Crystal, Space group, Functional, Result
rhombohedral Na3CdIn3Cl8, #166, r²SCAN+rVV10, mean Bader basin volume V_Bader of Na 9.1 Å3; mean Bader basin volume V_Bader of Cd 15.9 Å3; mean Bader basin volume V_Bader of In 30.2 Å3; mean Bader basin volume V_Bader of Cl 32.5 Å3
monoclinic Ba3Si2As4, #15, r²SCAN+rVV10, mean Bader basin volume V_Bader of Ba 27.8 Å3; mean Bader basin volume V_Bader of Si 16.3 Å3; mean Bader basin volume V_Bader of As 35.1 Å3
tetragonal BaMgRhIn2, #123, DFT-r2SCAN, mean Bader basin volume V_Bader of Ba 30.6 Å3; mean Bader basin volume V_Bader of Mg 10.9 Å3; mean Bader basin volume V_Bader of Rh 33.8 Å3; mean Bader basin volume V_Bader of In 30.5 Å3
monoclinic Cu2ZrTeSeS, #12, DFT-r2SCAN, mean Bader basin volume V_Bader of Cu 14.1 Å3; mean Bader basin volume V_Bader of Zr 13.9 Å3; mean Bader basin volume V_Bader of Te 33.9 Å3; mean Bader basin volume V_Bader of Se 27.1 Å3; mean Bader basin volume V_Bader of S 26.3 Å3
tetragonal Sc4Ni3Ga16, #123, DFT-r2SCAN, mean Bader basin volume V_Bader of Sc 11.4 Å3; mean Bader basin volume V_Bader of Ni 14.0 Å3; mean Bader basin volume V_Bader of Ga 17.5 Å3
tetragonal Ti2MnIr2AuAl2, #115, DFT-r2SCAN, mean Bader basin volume V_Bader of Ti 9.0 Å3; mean Bader basin volume V_Bader of Mn 14.4 Å3; mean Bader basin volume V_Bader of Ir 24.7 Å3; mean Bader basin volume V_Bader of Au 20.8 Å3; mean Bader basin volume V_Bader of Al 5.8 Å3
tetragonal Nb14VPt, #123, DFT-r2SCAN, mean Bader basin volume V_Bader of Nb 17.4 Å3; mean Bader basin volume V_Bader of V 13.7 Å3; mean Bader basin volume V_Bader of Pt 23.2 Å3
rhombohedral Ti6V7, #166, DFT-r2SCAN, mean Bader basin volume V_Bader of Ti 13.6 Å3; mean Bader basin volume V_Bader of V 16.5 Å3
orthorhombic Ca2Au2Sn, #71, DFT-r2SCAN, mean Bader basin volume V_Bader of Ca 14.4 Å3; mean Bader basin volume V_Bader of Au 30.6 Å3; mean Bader basin volume V_Bader of Sn 32.6 Å3
ScTiGe, P-62m, DFT-r2SCAN, mean Bader basin volume V_Bader of Sc 12.3 Å3; mean Bader basin volume V_Bader of Ti 14.7 Å3; mean Bader basin volume V_Bader of Ge 28.9 Å3
orthorhombic La2NiGe, #62, DFT-r2SCAN, mean Bader basin volume V_Bader of La 25.1 Å3; mean Bader basin volume V_Bader of Ni 18.4 Å3; mean Bader basin volume V_Bader of Ge 32.7 Å3
tetragonal PuPd2GeSi, #107, DFT-r2SCAN, mean Bader basin volume V_Bader of Pu 20.7 Å3; mean Bader basin volume V_Bader of Pd 18.4 Å3; mean Bader basin volume V_Bader of Ge 17.6 Å3; mean Bader basin volume V_Bader of Si 14.5 Å3
monoclinic MnGa2Br6Cl2, #12, r²SCAN+U+rVV10, mean Bader basin volume V_Bader of Mn 12.1 Å3; mean Bader basin volume V_Bader of Ga 12.2 Å3; mean Bader basin volume V_Bader of Br 38.0 Å3; mean Bader basin volume V_Bader of Cl 31.4 Å3
orthorhombic Nb3Mo2Rh, #65, DFT-r2SCAN, mean Bader basin volume V_Bader of Nb 14.5 Å3; mean Bader basin volume V_Bader of Mo 17.8 Å3; mean Bader basin volume V_Bader of Rh 19.5 Å3
monoclinic K3Tm2BiSe6, #12, r²SCAN+rVV10, mean Bader basin volume V_Bader of K 21.2 Å3; mean Bader basin volume V_Bader of Tm 15.4 Å3; mean Bader basin volume V_Bader of Bi 23.4 Å3; mean Bader basin volume V_Bader of Se 37.2 Å3
monoclinic TaNi2Pt8, #12, DFT-r2SCAN, mean Bader basin volume V_Bader of Ta 11.3 Å3; mean Bader basin volume V_Bader of Ni 10.4 Å3; mean Bader basin volume V_Bader of Pt 16.3 Å3
C12H12O2S, P1, r²SCAN+rVV10, mean Bader basin volume V_Bader of C 9.7 Å3; mean Bader basin volume V_Bader of H 6.3 Å3; mean Bader basin volume V_Bader of O 16.4 Å3; mean Bader basin volume V_Bader of S 26.7 Å3
monoclinic CaGeS2, #11, r²SCAN+rVV10, mean Bader basin volume V_Bader of Ca 13.1 Å3; mean Bader basin volume V_Bader of Ge 18.2 Å3; mean Bader basin volume V_Bader of S 28.2 Å3
orthorhombic Sc5InGa6, #71, DFT-r2SCAN, mean Bader basin volume V_Bader of Sc 12.3 Å3; mean Bader basin volume V_Bader of In 22.5 Å3; mean Bader basin volume V_Bader of Ga 23.8 Å3
orthorhombic KBe2B2O4(BO3), #31, DFT-r2SCAN, mean Bader basin volume V_Bader of K 20.6 Å3; mean Bader basin volume V_Bader of Be 1.4 Å3; mean Bader basin volume V_Bader of B 1.7 Å3; mean Bader basin volume V_Bader of O 16.5 Å3
orthorhombic Sr5MnFe4O10, #69, r²SCAN+U, mean Bader basin volume V_Bader of Sr 15.7 Å3; mean Bader basin volume V_Bader of Mn 13.0 Å3; mean Bader basin volume V_Bader of Fe 12.7 Å3; mean Bader basin volume V_Bader of O 13.5 Å3
Pd8CuAu3, P1, DFT-r2SCAN, mean Bader basin volume V_Bader of Pd 15.1 Å3; mean Bader basin volume V_Bader of Cu 11.4 Å3; mean Bader basin volume V_Bader of Au 17.1 Å3
orthorhombic Ta3Mo3B4, #38, DFT-r2SCAN, mean Bader basin volume V_Bader of Ta 12.3 Å3; mean Bader basin volume V_Bader of Mo 14.0 Å3; mean Bader basin volume V_Bader of B 10.1 Å3
Y5AsP4, Immm, DFT-r2SCAN, mean Bader basin volume V_Bader of Y 15.1 Å3; mean Bader basin volume V_Bader of As 32.5 Å3; mean Bader basin volume V_Bader of P 31.2 Å3